| Crystal | Symmetry | Case | Functional | Remark | d_min(I-Al) [Å] | d_min(I-Ir) [Å] | Distance from I to the nearest ideal Al lattice site (vacant) [Å] |
|---|---|---|---|---|---|---|---|
| IrAl | Pm-3m | iodine in an interstitial position (I_i), minimum-energy I site, neighbors: 2 Al and 4 Ir, with Al dislodged from host lattice sites | r2SCAN | the real crystal is probably full of vacancies, unlike this ideal one | 2.29 | 2.45 | 1.52 |